Calculated properties

## beta-SnSe [Cmcm]
r2SCAN, over all directions results
effective mass of electrons: 0.19 m_0

## SrAs₂O₆ [P3̄1m, #162]
HSE06 with spin-orbit coupling where it matters, over all directions results
effective mass of electrons: 0.46 m_0

## Ag₂SiP₂ [I4̄2d, #122]
r2SCAN, without spin-orbit coupling, over all directions results
effective mass of electrons: 0.21 m_0

## ZnIn2SnO6 [R3]
r2SCAN, without spin-orbit coupling, over all directions results
effective mass of electrons: 0.21 m_0

## hexagonal InGaO₃
HSE06 with spin-orbit coupling where it matters, over all directions results
effective mass of electrons: 0.25 m_0

## LiSrBS3 [Pnma]
r2SCAN, without spin-orbit coupling, over all directions results
effective mass of electrons: 1.12 m_0

## Zn₂TaN₃ (zinc tantalum nitride) [Cmc2₁, #36]
r2SCAN+rVV10, without spin-orbit coupling, over all directions results
effective mass of electrons: 0.79 m_0

## SrTeO₃ [P2₁/c, #14]
HSE06 with spin-orbit coupling where it matters, over all directions results
effective mass of electrons: 1.28 m_0

## CdZn₂O₃ (cadmium zinc oxide) [Cc, #9]
r2SCAN, without spin-orbit coupling, over all directions results
effective mass of electrons: 0.14 m_0

## PbGaO(BO3) [Pnma]
HSE06 with spin-orbit coupling where it matters, over all directions results
effective mass of electrons: 1.04 m_0

## ZnAl2O4 spinel [Fd-3m]
r2SCAN+rVV10 results
effective mass of electrons: 0.38 m_0

## TlY₃O₆ (thallium yttrium oxide) [R3̄, #148]
HSE06 with spin-orbit coupling where it matters, over all directions results
effective mass of electrons: 0.56 m_0

## MgZn₂Te₃ (magnesium zinc telluride) [Cc, #9]
r2SCAN+rVV10 results
effective mass of electrons: 0.16 m_0

## SrMg₂As₂ (strontium magnesium arsenide) [P3̄m1, #164]
r2SCAN, without spin-orbit coupling, over all directions results
effective mass of electrons: 0.39 m_0

## Cs2SiS3 [C2/m]
r2SCAN, without spin-orbit coupling, over all directions results
effective mass of electrons: 1.48 m_0

## Bi6UO12 [R-3]
HSE06 with spin-orbit coupling where it matters, over all directions results
effective mass of electrons: 33.12 m_0

## Cs₂AgBiF₆ (cesium silver bismuth fluoride) [Fm3̄m, #225]
r2SCAN, over all directions results
effective mass of electrons: 0.79 m_0

## scheelite-type CaMoO₄
HSE06 with spin-orbit coupling where it matters, over all directions results
effective mass of electrons: 2.60 m_0

## MgCd₂Se₂S [Cmc2₁, #36]
r2SCAN+rVV10, without spin-orbit coupling, over all directions results
effective mass of electrons: 0.18 m_0

## Cu₂CdSiSe₂S₂ [C2, #5]
r2SCAN+rVV10, without spin-orbit coupling, over all directions results
effective mass of electrons: 0.18 m_0

## BaSrInSbO6 [F-43m]
r2SCAN, without spin-orbit coupling, over all directions results
effective mass of electrons: 0.23 m_0

## La4O4Se3 [Amm2]
DFT (r2SCAN) results
effective mass of electrons: 0.27 m_0

## SrCd₃O₄ (strontium cadmium oxide) [Cmmm, #65]
HSE06 with spin-orbit coupling where it matters, over all directions results
effective mass of electrons: 0.21 m_0

## KY₂AgS₄ (potassium yttrium silver sulfide) [Cmcm, #63]
r2SCAN+rVV10, without spin-orbit coupling, over all directions results
effective mass of electrons: 0.81 m_0